compound & symmetry & theory & result \\
\hline
InSiP & No. 160 & r²SCAN & lowest ω$_{opt}$(Γ) (< 0 if imaginary) 50.71 cm-1; mean κ$_{lat}$ (T = 300 K) 38.30 W/(m K); κ$_{L}$ perpendicular to c at 300 K 42.20 W/(m K); c-axis κ$_{lat}$ at 300 K 30.50 W/(m K); average lattice thermal conductivity of the isotopically pure crystal at 300 K 38.85 W/(m K) \\
SnInNb$_{6}$ & No. 200 & GGA-PBEsol & lowest ω$_{opt}$(Γ) (< 0 if imaginary) 39.44 cm-1 \\